First-principles data

We ran r2SCAN on VNi15Cu4 in P4/mmm, tetragonal and found that its intraband plasma frequency is 3.26 eV, its rms Fermi velocity ⟨v_F²⟩^(1/2) is 2.37 ×10⁵ m/s, its product of electrical resistivity ρ and carrier mean free path λ is 14.0 ×10⁻¹⁶ Ω m², its lowest plasma frequency ω_p is 2.33 eV, its Drude plasma energy (maximum over directions) is 3.63 eV and its ρλ product along the best axis is 11.9 ×10⁻¹⁶ Ω m².

We ran r2SCAN on ScZr2Se in Cmcm, orthorhombic and found that its intraband plasma frequency is 2.10 eV, its rms Fermi velocity ⟨v_F²⟩^(1/2) is 2.71 ×10⁵ m/s, its product of electrical resistivity ρ and carrier mean free path λ is 35.2 ×10⁻¹⁶ Ω m², its lowest plasma frequency ω_p is 0.95 eV, its Drude plasma energy (maximum over directions) is 2.98 eV and its ρλ product along the best axis is 19.7 ×10⁻¹⁶ Ω m².

We ran r2SCAN on Sr3Pt4Ge4 in Immm, orthorhombic and found that its intraband plasma frequency is 3.80 eV, its rms Fermi velocity ⟨v_F²⟩^(1/2) is 5.54 ×10⁵ m/s, its product of electrical resistivity ρ and carrier mean free path λ is 20.1 ×10⁻¹⁶ Ω m², its lowest plasma frequency ω_p is 2.30 eV, its Drude plasma energy (maximum over directions) is 4.60 eV and its ρλ product along the best axis is 14.1 ×10⁻¹⁶ Ω m².

We ran r2SCAN on Au8Ga2Ge in C2/m and found that its intraband plasma frequency is 5.44 eV, its rms Fermi velocity ⟨v_F²⟩^(1/2) is 8.43 ×10⁵ m/s, its product of electrical resistivity ρ and carrier mean free path λ is 15.1 ×10⁻¹⁶ Ω m², its lowest plasma frequency ω_p is 4.86 eV, its Drude plasma energy (maximum over directions) is 5.96 eV and its ρλ product along the best axis is 13.1 ×10⁻¹⁶ Ω m².

We ran r2SCAN on Pt3CuB in C2/m, monoclinic and found that its intraband plasma frequency is 5.39 eV, its rms Fermi velocity ⟨v_F²⟩^(1/2) is 6.82 ×10⁵ m/s, its product of electrical resistivity ρ and carrier mean free path λ is 12.4 ×10⁻¹⁶ Ω m², its lowest plasma frequency ω_p is 4.99 eV, its Drude plasma energy (maximum over directions) is 5.89 eV and its ρλ product along the best axis is 10.5 ×10⁻¹⁶ Ω m².

When ScHfNiCu in F-43m, cubic is calculated with r2SCAN, the intraband plasma frequency is 4.18 eV, the rms Fermi velocity ⟨v_F²⟩^(1/2) is 4.25 ×10⁵ m/s and the product of electrical resistivity ρ and carrier mean free path λ is 12.5 ×10⁻¹⁶ Ω m².

We ran r2SCAN on Y2Ir3PdSi4 in P-4m2, tetragonal and found that its intraband plasma frequency is 4.08 eV, its rms Fermi velocity ⟨v_F²⟩^(1/2) is 5.09 ×10⁵ m/s, its product of electrical resistivity ρ and carrier mean free path λ is 15.5 ×10⁻¹⁶ Ω m², its lowest plasma frequency ω_p is 2.31 eV, its Drude plasma energy (maximum over directions) is 4.73 eV and its ρλ product along the best axis is 11.6 ×10⁻¹⁶ Ω m².

When CaMg7Cu5 in Imm2, orthorhombic is calculated with r2SCAN, the intraband plasma frequency is 5.08 eV, the rms Fermi velocity ⟨v_F²⟩^(1/2) is 6.51 ×10⁵ m/s, the product of electrical resistivity ρ and carrier mean free path λ is 13.6 ×10⁻¹⁶ Ω m², the lowest plasma frequency ω_p is 4.95 eV, the Drude plasma energy (maximum over directions) is 5.15 eV and the ρλ product along the best axis is 13.4 ×10⁻¹⁶ Ω m².

We ran r2SCAN on Mg2HfFe9 in R-3m, rhombohedral and found that its intraband plasma frequency is 3.76 eV, its rms Fermi velocity ⟨v_F²⟩^(1/2) is 3.40 ×10⁵ m/s, its product of electrical resistivity ρ and carrier mean free path λ is 15.5 ×10⁻¹⁶ Ω m², its lowest plasma frequency ω_p is 3.48 eV, its Drude plasma energy (maximum over directions) is 3.90 eV and its ρλ product along the best axis is 15.0 ×10⁻¹⁶ Ω m².

When SrInAl in Pnma, orthorhombic is calculated with r2SCAN, the intraband plasma frequency is 2.56 eV, the rms Fermi velocity ⟨v_F²⟩^(1/2) is 5.68 ×10⁵ m/s, the product of electrical resistivity ρ and carrier mean free path λ is 46.0 ×10⁻¹⁶ Ω m², the lowest plasma frequency ω_p is 2.07 eV, the Drude plasma energy (maximum over directions) is 3.16 eV and the ρλ product along the best axis is 32.9 ×10⁻¹⁶ Ω m².

When SrIr2GaSn in P4/nmm, tetragonal is calculated with r2SCAN, the intraband plasma frequency is 3.80 eV, the rms Fermi velocity ⟨v_F²⟩^(1/2) is 5.49 ×10⁵ m/s, the product of electrical resistivity ρ and carrier mean free path λ is 19.1 ×10⁻¹⁶ Ω m², the lowest plasma frequency ω_p is 3.15 eV, the Drude plasma energy (maximum over directions) is 4.09 eV and the ρλ product along the best axis is 16.3 ×10⁻¹⁶ Ω m².

We ran r2SCAN on Mg5Rh2 in Ibam, orthorhombic and found that its intraband plasma frequency is 4.90 eV, its rms Fermi velocity ⟨v_F²⟩^(1/2) is 6.68 ×10⁵ m/s, its product of electrical resistivity ρ and carrier mean free path λ is 14.6 ×10⁻¹⁶ Ω m², its lowest plasma frequency ω_p is 4.58 eV, its Drude plasma energy (maximum over directions) is 5.25 eV and its ρλ product along the best axis is 13.3 ×10⁻¹⁶ Ω m².

When Ba4Pt in Cmce, orthorhombic is calculated with r2SCAN+rVV10, the intraband plasma frequency is 1.47 eV, the rms Fermi velocity ⟨v_F²⟩^(1/2) is 2.86 ×10⁵ m/s, the product of electrical resistivity ρ and carrier mean free path λ is 71.2 ×10⁻¹⁶ Ω m², the lowest plasma frequency ω_p is 1.16 eV, the Drude plasma energy (maximum over directions) is 1.87 eV and the ρλ product along the best axis is 49.0 ×10⁻¹⁶ Ω m².

We ran r2SCAN on La2ScRh3Sb4 in P-4m2, tetragonal and found that its intraband plasma frequency is 3.02 eV, its rms Fermi velocity ⟨v_F²⟩^(1/2) is 4.31 ×10⁵ m/s, its product of electrical resistivity ρ and carrier mean free path λ is 25.0 ×10⁻¹⁶ Ω m², its lowest plasma frequency ω_p is 1.46 eV, its Drude plasma energy (maximum over directions) is 3.56 eV and its ρλ product along the best axis is 18.7 ×10⁻¹⁶ Ω m².

When La2NiFeO6 in C2/m, monoclinic is calculated with r2SCAN+U, the intraband plasma frequency is 2.45 eV, the rms Fermi velocity ⟨v_F²⟩^(1/2) is 4.80 ×10⁵ m/s, the product of electrical resistivity ρ and carrier mean free path λ is 41.4 ×10⁻¹⁶ Ω m², the lowest plasma frequency ω_p is 2.30 eV, the Drude plasma energy (maximum over directions) is 2.62 eV and the ρλ product along the best axis is 37.8 ×10⁻¹⁶ Ω m².

We ran r2SCAN on Nb2RuB2 in Immm and found that its intraband plasma frequency is 4.75 eV, its rms Fermi velocity ⟨v_F²⟩^(1/2) is 4.56 ×10⁵ m/s, its product of electrical resistivity ρ and carrier mean free path λ is 10.7 ×10⁻¹⁶ Ω m², its lowest plasma frequency ω_p is 4.25 eV, its Drude plasma energy (maximum over directions) is 5.26 eV and its ρλ product along the best axis is 8.66 ×10⁻¹⁶ Ω m².

When Ca2MnPt4Ge3 in P-4m2 is calculated with r2SCAN, the intraband plasma frequency is 3.26 eV, the rms Fermi velocity ⟨v_F²⟩^(1/2) is 3.78 ×10⁵ m/s, the product of electrical resistivity ρ and carrier mean free path λ is 18.6 ×10⁻¹⁶ Ω m², the lowest plasma frequency ω_p is 2.13 eV, the Drude plasma energy (maximum over directions) is 3.70 eV and the ρλ product along the best axis is 14.6 ×10⁻¹⁶ Ω m².

When Y2NiRhO6 in P21/c, monoclinic is calculated with r2SCAN+U, the intraband plasma frequency is 0.48 eV, the rms Fermi velocity ⟨v_F²⟩^(1/2) is 0.97 ×10⁵ m/s, the product of electrical resistivity ρ and carrier mean free path λ is 241 ×10⁻¹⁶ Ω m², the lowest plasma frequency ω_p is 0.42 eV, the Drude plasma energy (maximum over directions) is 0.56 eV and the ρλ product along the best axis is 211 ×10⁻¹⁶ Ω m².

When Ce2CoIn8 in P4/mmm is calculated with r2SCAN, the intraband plasma frequency is 3.02 eV, the rms Fermi velocity ⟨v_F²⟩^(1/2) is 4.13 ×10⁵ m/s, the product of electrical resistivity ρ and carrier mean free path λ is 24.2 ×10⁻¹⁶ Ω m², the lowest plasma frequency ω_p is 2.22 eV, the Drude plasma energy (maximum over directions) is 3.34 eV and the ρλ product along the best axis is 20.4 ×10⁻¹⁶ Ω m².

We ran r2SCAN on Na3CeRh2Se6 in C2/m, monoclinic and found that its intraband plasma frequency is 0.57 eV, its rms Fermi velocity ⟨v_F²⟩^(1/2) is 0.98 ×10⁵ m/s, its product of electrical resistivity ρ and carrier mean free path λ is 218 ×10⁻¹⁶ Ω m², its lowest plasma frequency ω_p is 0.43 eV, its Drude plasma energy (maximum over directions) is 0.64 eV and its ρλ product along the best axis is 187 ×10⁻¹⁶ Ω m².

We ran r2SCAN on Y2ZnS in Cmcm, orthorhombic and found that its intraband plasma frequency is 3.27 eV, its rms Fermi velocity ⟨v_F²⟩^(1/2) is 3.96 ×10⁵ m/s, its product of electrical resistivity ρ and carrier mean free path λ is 19.7 ×10⁻¹⁶ Ω m², its lowest plasma frequency ω_p is 2.41 eV, its Drude plasma energy (maximum over directions) is 3.76 eV and its ρλ product along the best axis is 15.9 ×10⁻¹⁶ Ω m².

When CaRhPdP2 in I-4m2, tetragonal is calculated with r2SCAN, the intraband plasma frequency is 3.93 eV, the rms Fermi velocity ⟨v_F²⟩^(1/2) is 4.59 ×10⁵ m/s, the product of electrical resistivity ρ and carrier mean free path λ is 17.4 ×10⁻¹⁶ Ω m², the lowest plasma frequency ω_p is 2.94 eV, the Drude plasma energy (maximum over directions) is 5.38 eV and the ρλ product along the best axis is 10.2 ×10⁻¹⁶ Ω m².

We ran r2SCAN on Sc3Zr3MnTe2 in P-62m and found that its intraband plasma frequency is 1.70 eV, its rms Fermi velocity ⟨v_F²⟩^(1/2) is 1.95 ×10⁵ m/s, its product of electrical resistivity ρ and carrier mean free path λ is 40.1 ×10⁻¹⁶ Ω m², its lowest plasma frequency ω_p is 0.81 eV, its Drude plasma energy (maximum over directions) is 2.72 eV and its ρλ product along the best axis is 17.6 ×10⁻¹⁶ Ω m².

When ZrTa4Nb in P-3m1, trigonal is calculated with r2SCAN, the intraband plasma frequency is 6.48 eV, the rms Fermi velocity ⟨v_F²⟩^(1/2) is 4.68 ×10⁵ m/s, the product of electrical resistivity ρ and carrier mean free path λ is 6.04 ×10⁻¹⁶ Ω m², the lowest plasma frequency ω_p is 6.29 eV, the Drude plasma energy (maximum over directions) is 6.85 eV and the ρλ product along the best axis is 5.76 ×10⁻¹⁶ Ω m².

When Ag8Al3 in C2/m, monoclinic is calculated with r2SCAN, the intraband plasma frequency is 7.63 eV, the rms Fermi velocity ⟨v_F²⟩^(1/2) is 12.0 ×10⁵ m/s, the product of electrical resistivity ρ and carrier mean free path λ is 10.4 ×10⁻¹⁶ Ω m², the lowest plasma frequency ω_p is 7.15 eV, the Drude plasma energy (maximum over directions) is 8.14 eV and the ρλ product along the best axis is 9.41 ×10⁻¹⁶ Ω m².

When ScHfAu in C2/m is calculated with r2SCAN, the intraband plasma frequency is 3.22 eV, the rms Fermi velocity ⟨v_F²⟩^(1/2) is 3.31 ×10⁵ m/s, the product of electrical resistivity ρ and carrier mean free path λ is 17.3 ×10⁻¹⁶ Ω m², the lowest plasma frequency ω_p is 2.20 eV, the Drude plasma energy (maximum over directions) is 3.77 eV and the ρλ product along the best axis is 13.2 ×10⁻¹⁶ Ω m².

We ran r2SCAN on Y2AgAl in P4/mmm and found that its intraband plasma frequency is 4.18 eV, its rms Fermi velocity ⟨v_F²⟩^(1/2) is 4.67 ×10⁵ m/s, its product of electrical resistivity ρ and carrier mean free path λ is 13.9 ×10⁻¹⁶ Ω m², its lowest plasma frequency ω_p is 4.08 eV, its Drude plasma energy (maximum over directions) is 4.22 eV and its ρλ product along the best axis is 13.5 ×10⁻¹⁶ Ω m².

We ran r2SCAN on Pa2N2Po in I4/mmm and found that its intraband plasma frequency is 1.26 eV, its rms Fermi velocity ⟨v_F²⟩^(1/2) is 1.22 ×10⁵ m/s, its product of electrical resistivity ρ and carrier mean free path λ is 41.9 ×10⁻¹⁶ Ω m², its lowest plasma frequency ω_p is 1.20 eV, its Drude plasma energy (maximum over directions) is 1.28 eV and its ρλ product along the best axis is 41.1 ×10⁻¹⁶ Ω m².

When Ca5Pt in C2/m, monoclinic is calculated with r2SCAN, the intraband plasma frequency is 2.96 eV, the rms Fermi velocity ⟨v_F²⟩^(1/2) is 4.26 ×10⁵ m/s, the product of electrical resistivity ρ and carrier mean free path λ is 26.1 ×10⁻¹⁶ Ω m², the lowest plasma frequency ω_p is 2.54 eV, the Drude plasma energy (maximum over directions) is 3.35 eV and the ρλ product along the best axis is 22.1 ×10⁻¹⁶ Ω m².

When Ni3Pt4In in Pmma, orthorhombic is calculated with r2SCAN, the intraband plasma frequency is 4.31 eV, the rms Fermi velocity ⟨v_F²⟩^(1/2) is 4.01 ×10⁵ m/s, the product of electrical resistivity ρ and carrier mean free path λ is 14.2 ×10⁻¹⁶ Ω m², the lowest plasma frequency ω_p is 4.19 eV, the Drude plasma energy (maximum over directions) is 4.51 eV and the ρλ product along the best axis is 12.9 ×10⁻¹⁶ Ω m².

We ran r2SCAN on Sc2IrPtAl4 in Amm2, orthorhombic and found that its intraband plasma frequency is 4.12 eV, its rms Fermi velocity ⟨v_F²⟩^(1/2) is 4.60 ×10⁵ m/s, its product of electrical resistivity ρ and carrier mean free path λ is 14.4 ×10⁻¹⁶ Ω m², its lowest plasma frequency ω_p is 3.56 eV, its Drude plasma energy (maximum over directions) is 4.70 eV and its ρλ product along the best axis is 11.9 ×10⁻¹⁶ Ω m².

When Sc3Pd4In2 in P-3m1, trigonal is calculated with r2SCAN, the intraband plasma frequency is 3.12 eV, the rms Fermi velocity ⟨v_F²⟩^(1/2) is 3.28 ×10⁵ m/s, the product of electrical resistivity ρ and carrier mean free path λ is 17.9 ×10⁻¹⁶ Ω m², the lowest plasma frequency ω_p is 2.44 eV, the Drude plasma energy (maximum over directions) is 3.40 eV and the ρλ product along the best axis is 15.5 ×10⁻¹⁶ Ω m².